Calculated properties

Task: estimate the ωB97X-D3(BJ) result for gaseous SiF2(OCH3)2.
Answer: net dipole moment 2.44 D

Task: estimate the ωB97X-D3(BJ) result for gaseous WH((CH3)3CN)2(N(CH3)2).
Answer: net dipole moment 2.24 D

Q: What does ωB97X-D3(BJ) give for gaseous Ti(OH)2F2?
A: The net dipole moment is 3.31 D.

Task: estimate the ωB97M-V without VV10//ωB97X-D3(BJ) result for gaseous Cr(CO)5(CNMe) (name: pentacarbonyl(methyl isocyanide)chromium).
Answer: net dipole moment 5.99 D

Q: What does ωB97X-D3(BJ) give for gaseous Ni(C2H5)Cl2I (remark: spin-contaminated; a ground state's spin is unsure; a species has a lower, rearranged form)?
A: The net dipole moment is 3.12 D.

Task: estimate the ωB97M-V without VV10//ωB97X-D3(BJ) result for gaseous MoCl(NCMe)2 (name: bis(acetonitrile)chloromolybdenum).
Answer: net dipole moment 4.55 D

Task: estimate the ωB97X-D3(BJ) result for gaseous Ru(cyclo[CHCHCHCHN])F.
Answer: net dipole moment 3.08 D

Q: What does rev-vdW-DF2 give for gaseous Hf(C8H14NO2)2(NEt2)2 (C8H14NO2 has SMILES COCCN=C(C)C=C(C)[O-]) (from a hypothetical P21/c polymorph, 4 formula units per primitive cell, isotypic with the Zr analogue)?
A: The permanent electric dipole moment (μ) is 2.92 D, the average hafnium–oxygen bond length is 2.066 Å and the average hafnium–nitrogen bond length is 2.220 Å.